At the PBEsol level, AsCoSc$_{2}$ (Amm2, no. 38) shows a bulk modulus K of 112 GPa. At the HSE06 level, CaLaGeSn (Amm2) shows a bulk modulus K of 55 GPa. At the MEAM (force field) level, NiTi$_{7}$ (I4/mmm, no. 139) (remark: doubtful: it relaxed to a cell whose proportions differ from the given one's by over 8%) shows a bulk modulus K of 76 GPa. According to MACE-MPA-0 (machine-learned potential), BrClCuO$_{2}$Pb$_{2}$ (I4mm, no. 107) has a bulk modulus K of 26 GPa. According to HSE06, AuPd$_{2}$Ta (I4/mmm, no. 139) (with the lattice vectors of TaPd$_{2}$Cu) has a bulk modulus K of 325 GPa. At the PBEsol level, CuIr$_{2}$Pt (P4/mmm, no. 123) shows a bulk modulus K of 291 GPa. At the PBEsol level, Ba$_{2}$Ni$_{2}$Pd$_{2}$Sb$_{3}$ (I-4m2, no. 119) (with the lattice vectors of Ba$_{2}$Pt$_{2}$Pd$_{2}$Sb$_{3}$) shows a bulk modulus K of 58 GPa. At the MACE-MPA-0 (machine-learned potential) level, HfSb2 (Pnma) shows a bulk modulus K of 99 GPa. According to PBEsol, Au$_{3}$Li$_{7}$ (C2/m, no. 12) (with the lattice vectors of Au$_{3}$Ag$_{7}$) has a bulk modulus K of 24 GPa. According to r²SCAN+D3(BJ), VMo3S7Se (P3m1) has a bulk modulus K of 57 GPa. According to LDA, CsHI$_{2}$ (I4/mcm, no. 140) has a bulk modulus K of 13 GPa. At the PBEsol level, AlO$_{3}$Sb (R3m, no. 160) shows a bulk modulus K of 117 GPa. At the PET-MAD-S 1.6 (machine-learned potential) level, C$_{2}$Ti$_{2}$W (P4/mbm, no. 127) shows a bulk modulus K of 234 GPa. According to r²SCAN+D3(BJ), Ba$_{4}$CuPdZn$_{2}$ (P-6m2, no. 187) has a bulk modulus K of 17 GPa. At the PET-OMAD-S+D3(BJ) (machine-learned potential) level, AsPTe$_{3}$ (C2/m, no. 12) shows a bulk modulus K of 59 GPa. At the r2SCAN level, CuPt$_{12}$Re$_{3}$ (P4/mmm, no. 123) shows a bulk modulus K of 286 GPa. According to r2SCAN, Rb2SrF2I2 (I4/mmm) (on the lattice of Rb2CaF2I2) has a bulk modulus K of 30 GPa. According to PBEsol, MnFe2Si (Fm-3m) has a bulk modulus K of 265 GPa. At the EAM (force field) level, AlCoPd$_{6}$ (P4/mmm, no. 123) (remark: not the ground state) shows a bulk modulus K of 171 GPa. According to PET-OMat-S (machine-learned potential), O$_{6}$Pb$_{2}$PtZn (R3, no. 146) has a bulk modulus K of 58 GPa. According to PET-OMAD-S (machine-learned potential), V2MoGe2 (P4/mbm) has a bulk modulus K of 179 GPa. At the PET-OMat-S (machine-learned potential) level, Pt2Cu2Mn (R-3m) (on the lattice of Pt2Cu2Al) shows a bulk modulus K of 156 GPa. At the PET-OMat-S (machine-learned potential) level, Sn4BiAs2 (P1) shows a bulk modulus K of 30 GPa. At the r2SCAN level, Cl$_{3}$CsK$_{2}$ (P-3m1, no. 164) shows a bulk modulus K of 17 GPa. According to PET-OMat-S (machine-learned potential), Mn2Co4AlSi (R-3m) has a bulk modulus K of 194 GPa. At the PET-OMat-S (machine-learned potential) level, Al$_{2}$FeNb$_{6}$ (P-62m, no. 189) shows a bulk modulus K of 166 GPa. According to MACE-MPA-0 (machine-learned potential), Co$_{2}$Ni$_{2}$Ru$_{3}$ (R-3m, no. 166) has a bulk modulus K of 233 GPa. At the PBEsol level, Cl$_{6}$Cs$_{2}$Np (Fm-3m, no. 225) shows a bulk modulus K of 10 GPa. At the PET-OMat-S (machine-learned potential) level, Ga$_{4}$Mn$_{3}$PdY$_{2}$ (P-4m2, no. 115) shows a bulk modulus K of 58 GPa. According to PET-OMat-S (machine-learned potential), Zn2Co (C2/m) has a bulk modulus K of 111 GPa. At the HSE06 level, ZrCdAl2 (P4/mmm) (on the lattice of ZrGaAl2) shows a bulk modulus K of 142 GPa. According to PET-OMat-S (machine-learned potential), Pt$_{7}$Si (Fm-3m, no. 225) has a bulk modulus K of 219 GPa.